DFT results

pair of neutral H and La atoms in vacuum, collision treated classically, repulsive wall only, lowest state found, as a function of relative translational energy by scalar-relativistic ωB97M-V (remark: not checked against measurements) => elastic momentum-transfer cross section Q_m at 100 eV 1.35 Å², elastic momentum-transfer cross section Q_m at 300 eV 0.616 Å², elastic momentum-transfer cross section Q_m at 1000 eV 0.224 Å², elastic momentum-transfer cross section Q_m at 3000 eV 0.0737 Å²
pair of neutral H and Xe atoms in vacuum, collision treated classically, repulsive wall only, lowest state found, as a function of relative translational energy by scalar-relativistic Hartree-Fock (remark: not checked against measurements) => elastic momentum-transfer cross section Q_m at 100 eV 1.35 Å², elastic momentum-transfer cross section Q_m at 300 eV 0.599 Å², elastic momentum-transfer cross section Q_m at 1000 eV 0.217 Å², elastic momentum-transfer cross section Q_m at 3000 eV 0.0699 Å²
pair of neutral Br and Pd atoms in vacuum, collision treated classically, repulsive wall only, lowest state found, as a function of relative translational energy by scalar-relativistic PBE0 (remark: not checked against measurements) => elastic momentum-transfer cross section Q_m at 100 eV 4.52 Å², elastic momentum-transfer cross section Q_m at 300 eV 2.95 Å², elastic momentum-transfer cross section Q_m at 1000 eV 1.65 Å², elastic momentum-transfer cross section Q_m at 3000 eV 0.862 Å²
an isolated pair of neutral H and Si atoms, lowest electronic state found, classical scattering by the repulsive part of the potential, by centre-of-mass energy by scalar-relativistic CCSD(T) (remark: not checked against measurements) => elastic momentum-transfer cross section Q_m at 100 eV 0.697 Å², elastic momentum-transfer cross section Q_m at 300 eV 0.246 Å², elastic momentum-transfer cross section Q_m at 1000 eV 0.0682 Å²
pair of neutral Cs and W atoms in vacuum, collision treated classically, repulsive wall only, lowest state found, as a function of relative translational energy by scalar-relativistic PBE0 (remark: not checked against measurements) => elastic momentum-transfer cross section Q_m at 100 eV 5.92 Å², elastic momentum-transfer cross section Q_m at 300 eV 3.81 Å², elastic momentum-transfer cross section Q_m at 1000 eV 2.17 Å², elastic momentum-transfer cross section Q_m at 3000 eV 1.22 Å²
pair of neutral Na and Ru atoms in vacuum, collision treated classically, repulsive wall only, lowest state found, as a function of relative translational energy by scalar-relativistic r2SCAN (remark: not checked against measurements) => elastic momentum-transfer cross section Q_m at 100 eV 3.39 Å², elastic momentum-transfer cross section Q_m at 300 eV 1.96 Å², elastic momentum-transfer cross section Q_m at 1000 eV 0.970 Å², elastic momentum-transfer cross section Q_m at 3000 eV 0.459 Å²
an isolated pair of neutral Na and Sn atoms, lowest electronic state found, classical scattering by the repulsive part of the potential, by centre-of-mass energy by scalar-relativistic r2SCAN (remark: not checked against measurements) => elastic momentum-transfer cross section Q_m at 100 eV 3.61 Å², elastic momentum-transfer cross section Q_m at 300 eV 2.18 Å², elastic momentum-transfer cross section Q_m at 1000 eV 1.06 Å², elastic momentum-transfer cross section Q_m at 3000 eV 0.502 Å²
pair of neutral Si and Sc atoms in vacuum, collision treated classically, repulsive wall only, lowest state found, as a function of relative translational energy by scalar-relativistic LDA (remark: not checked against measurements) => elastic momentum-transfer cross section Q_m at 100 eV 3.20 Å², elastic momentum-transfer cross section Q_m at 300 eV 1.82 Å², elastic momentum-transfer cross section Q_m at 1000 eV 0.794 Å², elastic momentum-transfer cross section Q_m at 3000 eV 0.350 Å²
an isolated pair of neutral Ga and Rh atoms, lowest electronic state found, classical scattering by the repulsive part of the potential, by centre-of-mass energy by scalar-relativistic r2SCAN (remark: not checked against measurements) => elastic momentum-transfer cross section Q_m at 100 eV 4.24 Å², elastic momentum-transfer cross section Q_m at 300 eV 2.70 Å², elastic momentum-transfer cross section Q_m at 1000 eV 1.47 Å², elastic momentum-transfer cross section Q_m at 3000 eV 0.798 Å²
pair of neutral K and Cu atoms in vacuum, collision treated classically, repulsive wall only, lowest state found, as a function of relative translational energy by scalar-relativistic ωB97M-V (remark: not checked against measurements) => elastic momentum-transfer cross section Q_m at 100 eV 3.19 Å², elastic momentum-transfer cross section Q_m at 300 eV 1.88 Å², elastic momentum-transfer cross section Q_m at 1000 eV 1.00 Å², elastic momentum-transfer cross section Q_m at 3000 eV 0.492 Å²
pair of neutral Sb and Os atoms in vacuum, collision treated classically, repulsive wall only, lowest state found, as a function of relative translational energy by scalar-relativistic r2SCAN (remark: not checked against measurements) => elastic momentum-transfer cross section Q_m at 100 eV 5.65 Å², elastic momentum-transfer cross section Q_m at 300 eV 3.71 Å², elastic momentum-transfer cross section Q_m at 1000 eV 2.14 Å², elastic momentum-transfer cross section Q_m at 3000 eV 1.21 Å²
pair of neutral Ar and Zr atoms in vacuum, collision treated classically, repulsive wall only, lowest state found, as a function of relative translational energy by scalar-relativistic ωB97M-V (remark: not checked against measurements) => elastic momentum-transfer cross section Q_m at 100 eV 4.28 Å², elastic momentum-transfer cross section Q_m at 300 eV 2.51 Å², elastic momentum-transfer cross section Q_m at 1000 eV 1.24 Å², elastic momentum-transfer cross section Q_m at 3000 eV 0.591 Å²
pair of neutral V and Pt atoms in vacuum, collision treated classically, repulsive wall only, lowest state found, as a function of relative translational energy by scalar-relativistic ωB97M-V (remark: not checked against measurements) => elastic momentum-transfer cross section Q_m at 100 eV 4.12 Å², elastic momentum-transfer cross section Q_m at 300 eV 2.70 Å², elastic momentum-transfer cross section Q_m at 1000 eV 1.56 Å², elastic momentum-transfer cross section Q_m at 3000 eV 0.848 Å²
an isolated pair of neutral Y and Ru atoms, lowest electronic state found, classical scattering by the repulsive part of the potential, by centre-of-mass energy by scalar-relativistic r2SCAN (remark: not checked against measurements) => elastic momentum-transfer cross section Q_m at 100 eV 4.43 Å², elastic momentum-transfer cross section Q_m at 300 eV 2.98 Å², elastic momentum-transfer cross section Q_m at 1000 eV 1.72 Å², elastic momentum-transfer cross section Q_m at 3000 eV 0.902 Å²
pair of neutral Ne and Ni atoms in vacuum, collision treated classically, repulsive wall only, lowest state found, as a function of relative translational energy by scalar-relativistic CCSD(T) (remark: not checked against measurements; less sure, as one determinant describes the pair poorly) => elastic momentum-transfer cross section Q_m at 100 eV 2.50 Å², elastic momentum-transfer cross section Q_m at 300 eV 1.42 Å², elastic momentum-transfer cross section Q_m at 1000 eV 0.678 Å², elastic momentum-transfer cross section Q_m at 3000 eV 0.315 Å²
an isolated pair of neutral In and Pb atoms, lowest electronic state found, classical scattering by the repulsive part of the potential, by centre-of-mass energy by scalar-relativistic CCSD(T) (remark: not checked against measurements) => elastic momentum-transfer cross section Q_m at 100 eV 5.89 Å², elastic momentum-transfer cross section Q_m at 300 eV 3.92 Å²
an isolated pair of neutral Na and Pb atoms, lowest electronic state found, classical scattering by the repulsive part of the potential, by centre-of-mass energy by scalar-relativistic CCSD(T) (remark: not checked against measurements) => elastic momentum-transfer cross section Q_m at 100 eV 3.97 Å², elastic momentum-transfer cross section Q_m at 300 eV 2.41 Å², elastic momentum-transfer cross section Q_m at 1000 eV 1.22 Å², elastic momentum-transfer cross section Q_m at 3000 eV 0.606 Å²
pair of neutral Rh and Te atoms in vacuum, collision treated classically, repulsive wall only, lowest state found, as a function of relative translational energy by scalar-relativistic CCSD(T) (remark: not checked against measurements) => elastic momentum-transfer cross section Q_m at 100 eV 5.33 Å²
an isolated pair of neutral Fe and Ir atoms, lowest electronic state found, classical scattering by the repulsive part of the potential, by centre-of-mass energy by scalar-relativistic CCSD(T) (remark: not checked against measurements) => elastic momentum-transfer cross section Q_m at 100 eV 4.02 Å²
pair of neutral Na and Bi atoms in vacuum, collision treated classically, repulsive wall only, lowest state found, as a function of relative translational energy by scalar-relativistic r2SCAN (remark: not checked against measurements) => elastic momentum-transfer cross section Q_m at 100 eV 4.01 Å², elastic momentum-transfer cross section Q_m at 300 eV 2.43 Å², elastic momentum-transfer cross section Q_m at 1000 eV 1.24 Å², elastic momentum-transfer cross section Q_m at 3000 eV 0.612 Å²
pair of neutral F and Cr atoms in vacuum, collision treated classically, repulsive wall only, lowest state found, as a function of relative translational energy by scalar-relativistic ωB97M-V (remark: not checked against measurements) => elastic momentum-transfer cross section Q_m at 100 eV 2.17 Å², elastic momentum-transfer cross section Q_m at 300 eV 1.24 Å², elastic momentum-transfer cross section Q_m at 1000 eV 0.618 Å², elastic momentum-transfer cross section Q_m at 3000 eV 0.266 Å²
pair of neutral Ca and Pt atoms in vacuum, collision treated classically, repulsive wall only, lowest state found, as a function of relative translational energy by scalar-relativistic MP2 (remark: not checked against measurements) => elastic momentum-transfer cross section Q_m at 100 eV 4.20 Å²
pair of neutral N and Ru atoms in vacuum, collision treated classically, repulsive wall only, lowest state found, as a function of relative translational energy by scalar-relativistic ωB97M-V (remark: not checked against measurements) => elastic momentum-transfer cross section Q_m at 100 eV 2.34 Å², elastic momentum-transfer cross section Q_m at 300 eV 1.49 Å², elastic momentum-transfer cross section Q_m at 1000 eV 0.752 Å², elastic momentum-transfer cross section Q_m at 3000 eV 0.336 Å²
pair of neutral N and Nb atoms in vacuum, collision treated classically, repulsive wall only, lowest state found, as a function of relative translational energy by scalar-relativistic PBE0 (remark: not checked against measurements) => elastic momentum-transfer cross section Q_m at 100 eV 2.45 Å², elastic momentum-transfer cross section Q_m at 300 eV 1.52 Å², elastic momentum-transfer cross section Q_m at 1000 eV 0.735 Å², elastic momentum-transfer cross section Q_m at 3000 eV 0.325 Å²